Computed values

With DFT (LDA), we obtain for InGaSe2 (P-6m2, hexagonal) (remark: doubtful: it includes the strain energy of another functional's geometry) a heat of formation of -0.49 eV/atom.